* trigonal Ca2PdAu3In2 (P3m1), V_Au (q = 0) center (next to 3 Au, 4 Ca, 3 In and 1 Pd), 32 atoms per supercell: DFT-HSE06 near-Fermi-level density of states (DOS, window half-width ≈ 0.4 eV) 0.384 states/eV per atom
* La2Cu3Si (P63/mmc), (10-10) surface, 14.3 Å film: vdW-DF-cx near-Fermi-level density of states (DOS, window half-width ≈ 0.2 eV) 0.626 states/eV per atom
* hexagonal TaCrAlC (P-6m2): DFT-r2SCAN cell parameter a 3.003 Å, cell length c 13.41 Å, theoretical density 8.623 g/cm^3, ⟨dNN⟩ 2.243 Å, minimum interatomic distance 1.991 Å
* monoclinic ZrTi2PdNi3P4 (Pm): DFT-PBEsol enthalpy of formation -1.0 eV per atom
* monoclinic RbSiH3 (P21/m): DFT-HSE06 calculated Eg 2.9 eV
* monoclinic TiSiO4 (P21/c), (001) surface, t_film = 9.5 Å: LDA+U ionization potential (IP) 6.6 eV
* cubic Mn3AuN (Pm-3m), V_N (q = 0) center, relative to the pure elements, supercell of 35 atoms: DFT-r2SCAN (remark: not the ground state) energy of formation 2.6 eV
* Y3Ag2In (P4/mmm), (101) surface, 10.3 Å film: DFT (LDA) near-Fermi-level density of states (DOS, window half-width ≈ 0.2 eV) 1.177 states/eV per atom